DFT results

PET-MAD, harmonic (on a structure that the potential relaxed and DFT didn't) predicts that tetragonal Pt4 Si4 Sr1 (space group I422, no. 97) (element: Sr) has a lowest Γ-point optical phonon frequency from a machine-learned potential (negative if imaginary) of 37 cm-1, a highest Γ-point phonon frequency without LO-TO splitting (machine-learning potential) of 414 cm-1, a phonon ω_min over cell-doubling q (ML potential, < 0 if imaginary) of 31 cm-1, a MLIP minimum phonon frequency ω_min (negative if imaginary, otherwise 0) of 0 cm-1, a maximum phonon frequency (machine-learning potential) of 447 cm-1 and a first moment of the normalised phonon DOS from a machine-learned potential of 188 cm-1.
PET-OMat, harmonic (on a structure that the potential relaxed and DFT didn't) predicts that trigonal H3 Ir1 Sc1 (space group P-3m1, no. 164) (element: H) has a lowest Γ-point optical phonon frequency from a machine-learned potential (negative if imaginary) of 103 cm-1, a highest Γ-point phonon frequency without LO-TO splitting (machine-learning potential) of 1898 cm-1, a phonon ω_min over cell-doubling q (ML potential, < 0 if imaginary) of 64 cm-1, a MLIP minimum phonon frequency ω_min (negative if imaginary, otherwise 0) of 0 cm-1, a maximum phonon frequency (machine-learning potential) of 1898 cm-1 and a first moment of the normalised phonon DOS from a machine-learned potential of 702 cm-1.
PET-MAD, harmonic (on a structure that the potential relaxed and DFT didn't) predicts that tetragonal Cu1 H3 Hf2 (space group P4/nmm, no. 129) (element: H) has a lowest Γ-point optical phonon frequency from a machine-learned potential (negative if imaginary) of 50 cm-1, a highest Γ-point phonon frequency without LO-TO splitting (machine-learning potential) of 1289 cm-1, a phonon ω_min over cell-doubling q (ML potential, < 0 if imaginary) of 24 cm-1, a MLIP minimum phonon frequency ω_min (negative if imaginary, otherwise 0) of 0 cm-1, a maximum phonon frequency (machine-learning potential) of 1300 cm-1 and a first moment of the normalised phonon DOS from a machine-learned potential of 625 cm-1.
PET-MAD, harmonic (on a structure that the potential relaxed and DFT didn't) predicts that tetragonal Ba1 Bi1 H1 K2 (space group P4/mmm, no. 123) (element: Ba) has a lowest Γ-point optical phonon frequency from a machine-learned potential (negative if imaginary) of 53 cm-1, a highest Γ-point phonon frequency without LO-TO splitting (machine-learning potential) of 753 cm-1, a phonon ω_min over cell-doubling q (ML potential, < 0 if imaginary) of -24 cm-1, a MLIP minimum phonon frequency ω_min (negative if imaginary, otherwise 0) of -24 cm-1 and a maximum phonon frequency (machine-learning potential) of 833 cm-1.
PET-MAD, harmonic, on a structure that the potential relaxed and DFT didn't predicts that tetragonal H4 Ta1 W1 (space group P4/mmm, no. 123) (element: H) has a lowest Γ-point optical phonon frequency from a machine-learned potential (negative if imaginary) of 51 cm-1, a highest Γ-point phonon frequency without LO-TO splitting (machine-learning potential) of 1377 cm-1, a phonon ω_min over cell-doubling q (ML potential, < 0 if imaginary) of -21 cm-1, a MLIP minimum phonon frequency ω_min (negative if imaginary, otherwise 0) of -21 cm-1 and a maximum phonon frequency (machine-learning potential) of 1426 cm-1.
a learned potential, harmonic, on a structure that the potential relaxed and DFT didn't gives PbCu2SnTe3 (space group Pnma) a lowest Γ-point optical phonon frequency from a machine-learned potential (negative if imaginary) of -47 cm-1, a highest Γ-point phonon frequency without LO-TO splitting (machine-learning potential) of 221 cm-1, a phonon ω_min over cell-doubling q (ML potential, < 0 if imaginary) of -47 cm-1, a MLIP minimum phonon frequency ω_min (negative if imaginary, otherwise 0) of -47 cm-1 and a maximum phonon frequency (machine-learning potential) of 221 cm-1.
a learned potential, harmonic, on a structure that the potential relaxed and DFT didn't predicts that trigonal lanthanum gallogermanate (La3Ga5GeO14) (space group P321, no. 150) has a lowest Γ-point optical phonon frequency from a machine-learned potential (negative if imaginary) of -10 cm-1, a highest Γ-point phonon frequency without LO-TO splitting (machine-learning potential) of 791 cm-1, a phonon ω_min over cell-doubling q (ML potential, < 0 if imaginary) of 56 cm-1 and a maximum phonon frequency (machine-learning potential) of 791 cm-1.
PET-OMat, harmonic, on a structure that the potential relaxed and DFT didn't predicts that NaUVO6 (space group Cmcm) has a lowest Γ-point optical phonon frequency from a machine-learned potential (negative if imaginary) of 56 cm-1, a highest Γ-point phonon frequency without LO-TO splitting (machine-learning potential) of 993 cm-1, a phonon ω_min over cell-doubling q (ML potential, < 0 if imaginary) of 15 cm-1, a MLIP minimum phonon frequency ω_min (negative if imaginary, otherwise 0) of 0 cm-1, a maximum phonon frequency (machine-learning potential) of 997 cm-1 and a first moment of the normalised phonon DOS from a machine-learned potential of 336 cm-1.
a learned potential, harmonic, on a structure that the potential relaxed and DFT didn't gives tetragonal Ca1 Ge1 Na2 O4 (space group I-42m, no. 121) a lowest Γ-point optical phonon frequency from a machine-learned potential (negative if imaginary) of 94 cm-1, a highest Γ-point phonon frequency without LO-TO splitting (machine-learning potential) of 729 cm-1, a phonon ω_min over cell-doubling q (ML potential, < 0 if imaginary) of -108 cm-1, a MLIP minimum phonon frequency ω_min (negative if imaginary, otherwise 0) of -108 cm-1 and a maximum phonon frequency (machine-learning potential) of 795 cm-1.
PET-MAD, harmonic (on a structure that the potential relaxed and DFT didn't) predicts that orthorhombic Ga1 In1 Sr1 Te4 (space group I222, no. 23) (element: Sr) has a lowest Γ-point optical phonon frequency from a machine-learned potential (negative if imaginary) of 44 cm-1, a highest Γ-point phonon frequency without LO-TO splitting (machine-learning potential) of 212 cm-1, a phonon ω_min over cell-doubling q (ML potential, < 0 if imaginary) of 31 cm-1, a MLIP minimum phonon frequency ω_min (negative if imaginary, otherwise 0) of 0 cm-1, a maximum phonon frequency (machine-learning potential) of 217 cm-1 and a first moment of the normalised phonon DOS from a machine-learned potential of 104 cm-1.
a learned potential, harmonic, on a structure that the potential relaxed and DFT didn't gives triclinic Al2 B2 K1 Na1 O7 (space group P1, no. 1) a lowest Γ-point optical phonon frequency from a machine-learned potential (negative if imaginary) of 46 cm-1, a highest Γ-point phonon frequency without LO-TO splitting (machine-learning potential) of 1329 cm-1, a phonon ω_min over cell-doubling q (ML potential, < 0 if imaginary) of -28 cm-1, a MLIP minimum phonon frequency ω_min (negative if imaginary, otherwise 0) of -28 cm-1 and a maximum phonon frequency (machine-learning potential) of 1445 cm-1.
a learned potential, harmonic, on a structure that the potential relaxed and DFT didn't predicts that monoclinic Cl1 F7 O2 (space group C2, no. 5) has a lowest Γ-point optical phonon frequency from a machine-learned potential (negative if imaginary) of -24 cm-1, a highest Γ-point phonon frequency without LO-TO splitting (machine-learning potential) of 1314 cm-1, a phonon ω_min over cell-doubling q (ML potential, < 0 if imaginary) of -19 cm-1, a MLIP minimum phonon frequency ω_min (negative if imaginary, otherwise 0) of -24 cm-1 and a maximum phonon frequency (machine-learning potential) of 1323 cm-1.
a learned potential, harmonic, on a structure that the potential relaxed and DFT didn't predicts that hexagonal Pd1 Sb2 Sr2 Zn1 (space group P-6m2, no. 187) has a lowest Γ-point optical phonon frequency from a machine-learned potential (negative if imaginary) of -36 cm-1, a highest Γ-point phonon frequency without LO-TO splitting (machine-learning potential) of 190 cm-1, a phonon ω_min over cell-doubling q (ML potential, < 0 if imaginary) of -54 cm-1, a MLIP minimum phonon frequency ω_min (negative if imaginary, otherwise 0) of -54 cm-1 and a maximum phonon frequency (machine-learning potential) of 204 cm-1.
a learned potential, harmonic, on a structure that the potential relaxed and DFT didn't predicts that monoclinic Li1 S8 Sb5 (space group C2/m, no. 12) has a lowest Γ-point optical phonon frequency from a machine-learned potential (negative if imaginary) of -45 cm-1, a highest Γ-point phonon frequency without LO-TO splitting (machine-learning potential) of 418 cm-1, a phonon ω_min over cell-doubling q (ML potential, < 0 if imaginary) of -104 cm-1, a MLIP minimum phonon frequency ω_min (negative if imaginary, otherwise 0) of -104 cm-1 and a maximum phonon frequency (machine-learning potential) of 430 cm-1.
a learned potential, harmonic, on a structure that the potential relaxed and DFT didn't predicts that tetragonal Ca2 Ge2 Mg1 O7 (space group P-421m, no. 113) has a lowest Γ-point optical phonon frequency from a machine-learned potential (negative if imaginary) of -75 cm-1, a highest Γ-point phonon frequency without LO-TO splitting (machine-learning potential) of 895 cm-1, a phonon ω_min over cell-doubling q (ML potential, < 0 if imaginary) of -76 cm-1, a MLIP minimum phonon frequency ω_min (negative if imaginary, otherwise 0) of -77 cm-1 and a maximum phonon frequency (machine-learning potential) of 906 cm-1.
PET-OMAD, harmonic (on a structure that the potential relaxed and DFT didn't) gives HfGe2 (space group Cmcm) (element: Ge) a lowest Γ-point optical phonon frequency from a machine-learned potential (negative if imaginary) of 82 cm-1, a highest Γ-point phonon frequency without LO-TO splitting (machine-learning potential) of 242 cm-1, a phonon ω_min over cell-doubling q (ML potential, < 0 if imaginary) of 55 cm-1, a MLIP minimum phonon frequency ω_min (negative if imaginary, otherwise 0) of 0 cm-1, a maximum phonon frequency (machine-learning potential) of 243 cm-1 and a first moment of the normalised phonon DOS from a machine-learned potential of 150 cm-1.